First-principles data

formula	space group	case	theory	remark	V/N [Å^3/atom]
Mg3S2Se	R3m, No. 160	-	DFT-LDA	doubtful: the cell isn't fully relaxed	23.5
HgMgSi2Sb4	I-4, No. 82	-	WC	-	30.3
CsAgAsCl6	C2	-	HSE03	-	34.8
Ga3GeCN3	Pm	at 3 GPa	DFT (PBEsol)	-	11.3